First-principles data

LiB28N28 (space group P2/m, #10) by r²SCAN+rVV10 => ρ 2.35 g/cm3, formation energy ΔE_cp relative to the most competing phases 25 meV atom⁻¹, crystal binding energy relative to isolated atoms 6.84 eV atom⁻¹
Gd8Si4O19 (space group P2_1, #4) by r2SCAN => ρ 6.79 g/cm3, formation energy ΔE_cp relative to the most competing phases 33 meV atom⁻¹, crystal binding energy relative to isolated atoms 6.87 eV atom⁻¹
Sm3IrIn5 (space group P-62m, #189) by r2SCAN => ρ 8.85 g/cm3, formation energy ΔE_cp relative to the most competing phases 17 meV atom⁻¹, total DOS at the Fermi energy 0.21 per eV per atom
RbBiO3 (space group R-3) by r2SCAN => ρ 6.19 g/cm3, formation energy ΔE_cp relative to the most competing phases -56 meV atom⁻¹, crystal binding energy relative to isolated atoms 3.57 eV atom⁻¹